Computed values

crystal, space group, case, theory, remark, result
MnP-type PdGe, Pnma, "r2SCAN structure, axes b < a < c", LAK, -, vF (Fermi-surface average) 8.45 ×10⁵ m/s
gas-phase reaction Si(OCH3)3(CH2CH2CH3) + SiH3NHSiH3 → Si(OCH3)2(N(SiH3)2)(CH2CH2CH3) + CH3OH, -, second reactant: a molecular model of an imide bridge; surface modeled: silicon nitride, PBE0-D3(BJ)//ωB97X-D3(BJ), not checked against measurements, "enthalpy of activation at 298 K (singlet pathway, from separated reactants) 116.1 kJ/mol"
gaseous VEtCl3, -, name: trichloro(ethyl)vanadium, ωB97M-V without VV10//ωB97X-D3(BJ), not checked against measurements, isotropic static electronic polarizability 16.0 Å3
"aqueous conversion of [Bi(H2O2)(OH)(H2O)4]²⁺ (distorted pentagonal pyramidal, singlet, ligand bound by 1 OH, protonated at O and coordinated O) to [Bi(HO2)(H2O)7]²⁺ (dodecahedral, singlet, ligand bound by 1 O, protonated at O)", -, "balanced by liquid water; ligand, in any protonation state: peroxide", ωB97M-V/SMD//B3LYP-D4 with no outer waters, not checked against measurements, standard free energy change ΔG° at 25 °C 8.9 kJ/mol
"amorphous SiO2 with 4.1 OH per nm², carrying the product of Ru(chd)(CO)3 → Ru(chd)(CO)2* + CO", -, "reaction Ru(chd)(CO)2* + H2 → RuH(CO)2(chd·H)*, 1.45 nm² surface unit cell", rev-vdW-DF2//r2SCAN+rVV10, not checked against measurements; one patch of a glass that a learned potential made; the precursor's own reaction is doubtful; the slab has a lower form, surface reaction barrier starting from the adsorbed state 1.41 eV; transition-state energy referenced to the reactants at infinite separation 1.42 eV; energy change of reaction from isolated reactants to adsorbed products -0.04 eV
an O vacancy with added S near the interface of amorphous Al2O3 on amorphous In3GaZn2O8, -, 0.4 Å into the amorphous Al2O3 from interface 1, TASK, one site in one model; the passivant doesn't stay bonded at the defect; its depth differs with its charge; the same calculation in HSE06 missed its lab check, (+4/+2) charge transition level above the VBM of amorphous In₃GaZn₂O₈ 0.29 eV
β-Si₃N₄(0001) substrate with 6.0 OH sites/nm² and 6.0 NH sites/nm², -, "ordered monolayer of the silanetriol C4H12O3Si (O-H* + R-Si(OH)3 → O-Si(OH)2R* + H2O, R = butyl), coverage 4 molecules nm⁻², 2 per surface cell", r2SCAN+rVV10 on rev-vdW-DF2 geometries, this kind of calculation missed its lab check; such changes were mostly too negative; the silanes aren't cross-linked, "work function shift ΔΦ on coating (vacuum-level step, excluding band bending) -1.64 eV"
reaction NiOBr(g) + e⁻ → NiBr⁻(g) + O(g), -, -, CCSD(T)//ωB97X-D3(BJ), not checked against measurements; a ground state's spin is unsure, thermodynamic threshold energy at 0 K 2.11 eV
amorphous InGaZnO4 with 6.9 OH per nm², -, "reaction O-[C3H9Si]* + Ru(EtCp)2 → O-Ru(EtCp)* + [C3H9Si]EtCp (Ru(EtCp)2 = bis(ethylcyclopentadienyl)ruthenium) at a full inhibitor layer of (dimethylamino)trimethylsilane (bound by SiMe3(NMe2) + H* → SiC3H9* + C2H7N; 3.4 per nm²), less one molecule per cell,, 1.16 nm² cell, gas at 10 Pa", transition-state theory on rev-vdW-DF2//r2SCAN+rVV10, "not checked against measurements; from a constrained structure, not a true saddle; one patch of a glass that a learned potential made; the final products' energy is unknown; the slab has a lower form; with estimated vibrations", "log10 of net reaction events per site per second at 150 °C, disregarding competing reactions -61.9; log10 of net reaction events per site per second at 250 °C, disregarding competing reactions -50.4; log10 of net reaction events per site per second at 350 °C, disregarding competing reactions -42.6"
"silicon (100) (clean p(2×2) buckled-dimer starting surface, added fluorine coverage 13.5 nm⁻²)", -, "one impact of a neutral 25 eV Ar atom, incident along the normal, aimed at a point 0.1 Å from the highest Si atom, on a line that passes 1.30 Å from F 0.8 Å above the top and 1.50 Å from F 0.6 Å above the top, slab at 0 K, depths below the host's highest atom, negative above it", r2SCAN molecular dynamics, "one trajectory, not a mean", PE gain (t = 60 fs) 12.28 eV; PE gain (t = 81.4 fs) 15.34 eV; PE gain (t = 102.4 fs) 14.40 eV; PE gain (t = 123.1 fs) 13.37 eV; PE gain (t = 165.1 fs) 13.65 eV; PE gain (t = 542.2 fs) 7.23 eV
reaction SiH₄* + F* → SiH₃* + HF* on Si-terminated tetragonal MoSi₂(112), -, -, RPBE//rev-vdW-DF2, -, activation energy relative to the separately adsorbed reactants 2.05 eV
TaBe3, R-3m, r2SCAN structure, LAK + Boltzmann transport with a constant mean free path, the same calculation in r2SCAN missed its lab check; the mean Hall coefficient's sign depends on the scattering that is assumed, "ordinary RH at 295 K (H ∥ a, low-field limit, negative if electron-like) 0.138 ×10⁻¹⁰ m³/C; RH (ordinary, B → 0, B ∥ c, T = 295 K, negative if electron-like) -1.62 ×10⁻¹⁰ m³/C; direction-averaged initial slope dρ_H/dB of the ordinary Hall resistivity at 295 K (negative if electron-like) -0.448 ×10⁻¹⁰ m³/C"
Al(acac) adsorbed on Al/Ni-terminated NiAl(110), -, acac: acetylacetonate, optB88-vdW//rev-vdW-DF2, the same calculation in rev-vdW-DF2 missed its lab check, "formation energy relative to Al(s), CH₄(g), H₂O(g) and H₂(g) 2.39 eV"
ScRuGe, P-62m, r2SCAN structure, r2SCAN + spin-orbit coupling + Boltzmann transport with a constant mean free path, not checked against measurements, "[ρ(B) − ρ(0)]/ρ(0) (orbital, B ⊥ J, mean of three axes, Bλ = 100 T nm) 0.89 %; [ρ(B) − ρ(0)]/ρ(0) (orbital, B ⊥ J, mean of three axes, Bλ = 1000 T nm) 39 %; orbital Δρ∥/ρ0 averaged over three axes at Bℓ = 100 T·nm 0.58 %; orbital Δρ∥/ρ0 averaged over three axes at Bℓ = 1000 T·nm 20 %"
individual ruthenium adatom on a two-monolayer pseudomorphic copper film on Ir(111), -, -, PBEsol, "not checked against measurements; the adatom is metastable, as it's lower once it enters or rearranges the surface; it's partly embedded in the top layer; the added element's arrangement is assumed", hopping barrier along the easiest diffusion direction 0.426 eV; adatom–substrate atom exchange barrier 0.102 eV
180° ferroelectric domain wall lying in the (101̄0) plane of wurtzite MgS, -, "zigzag inversion domain boundary of IDB* type, (0001) biaxial strain of -3%", HSE06 on r2SCAN+rVV10 geometries, not checked against measurements; small changes of the gap are unreliable, "computed band gap (of a single domain, on the supercell's k-mesh) 4.6 eV; computed band gap (with the walls, on the supercell's k-mesh) 4.7 eV; VBM energy measured from the VBM of a single domain -0.01 eV; CBM relative to the single-domain CBM 0.03 eV"